We ran a mean-field microkinetic model on optB88-vdW//rev-vdW-DF2 (worse than guessing on published processes) on MoO2Cl2/SiH3CH3 thermal ALD of MoSi2 on Mo/Si-terminated tetragonal MoSi2(110) (doses: 10 Pa for 2 s then 100 Pa for 10 s, with 5 s purges) (remark: this model missed its lab check; saturation is unsure, as dense layers rebuild the surface; no growth of MoSi2, with solid SiO2 favoured; that may be false, as this functional puts deposition too far uphill; a gap in growth may be false, as a full layer can jam in the model) and found that its net number of Mo atoms deposited per unit area per cycle at 400 °C is 0.00 atoms/nm² and its net number of Si atoms deposited per unit area per cycle at 400 °C is 0.00 atoms/nm². We ran a mean-field microkinetic model on rev-vdW-DF2 (worse than guessing on published processes) on the CpMo(CO)2(allyl)/HCOOH thermal ALD process for Mo on Mo(321) (doses: 10 Pa for 2 s then 100 Pa for 10 s, with 5 s purges) (remark: this model missed its lab check; every site acts as a step edge in the model; the precursor already loosens a ligand as it lands; the model has no sink for the precursor's carbon, so any that stays limits growth; saturation is unsure, as dense layers rebuild the surface; self-limited growth) and found that its net number of Mo atoms deposited per unit area per cycle at 400 °C is 2.5 atoms/nm².